{"compound": "monoclinic HfO₂", "system": "Nb–La complex (Nb_{Hf}–La_{Hf}), charge -1, spin 1/2, about C1 symmetry, nucleus: Nb with 7 O at 1.97 to 2.27 Å, part of the defect and with the most spin", "method": "PBEsol on HSE06 geometries", "net spin on the atom (in its Voronoi cell) [electrons]": 0.665}
{"compound": "4H-SiC", "space_group": "P63mc", "system": "Pd on Si's site, 4H polytype, charge -2, spin 1, on the hexagonal site of Si, about C3v symmetry, nucleus: Si with 4 C at 1.80 to 1.90 Å, 3.08 Å from the atom with the most spin, mean of 3 alike", "method": "HSE06", "remark": "the ground state is unsure", "net spin on the atom (in its Voronoi cell) [electrons]": 0.009, "net s spin on the atom (in its PAW sphere) [electrons]": 0.002, "net p spin on the atom (in its PAW sphere) [electrons]": 0.003, "net d spin on the atom (in its PAW sphere) [electrons]": 0.001}